Computed values

With PET-OMat-S (machine-learned potential), we obtain for trigonal bismuth oxysulphide (P-3m1, trigonal) (remark: without LO-TO splitting) a top zone-centre optical mode of 377 cm-1.